Compound, Symmetry, System, Theory, Remark, Result
W2MoReS8, "Pmm2, no. 25", -, rev-vdW-DF2, -, average volume per atom 17.9 Å^3/atom
ErNbC2, "R-3m, no. 166", -, DFT-PBEsol, -, magnetization M 0.69 μ_B/atom
CdSnSe2, "P4mm, no. 99", on the lattice of CdSnS2, rev-vdW-DF2, -, density of electronic states g(E) within roughly 0.2 eV on either side of the Fermi level 0.321 states/eV per atom; Fermi velocity averaged over the Fermi surface 4.048 10⁵ m/s
Pt2PdNiSi4, Pm, -, PET-OMat-S (machine-learned potential), -, lowest optical phonon frequency at Γ (imaginary shown as negative) 52.49 cm⁻¹
MoSSe, "P63mc, no. 186", -, DFT-PBE, doubtful: it includes the strain energy of another functional's geometry, E − E(P-6m2 ordering) -5.168 meV per atom
La2ScAlO6, P-6m2, on the lattice of Y2ScAlO6, DFT-HSE06, -, theoretical bandgap 4.91 eV
YScInN3, "I4mm, no. 107", +1% biaxial strain in the (100) plane, DFT-r2SCAN, -, length of lattice vector c 14.19 Å; crystal density 6.110 g/cm3; nearest-neighbor distance averaged over all atoms 2.276 Å; shortest center-to-vertex distance in the N coordination polyhedron 2.246 Å; longest N–X distance (X = first-shell neighbor) 2.585 Å; strain along the (100) plane normal -0.531 %
ordered InSb0.25As0.75, "P3m1, no. 156", -, DFT-PBEsol, -, enthalpy of formation -0.15 eV/atom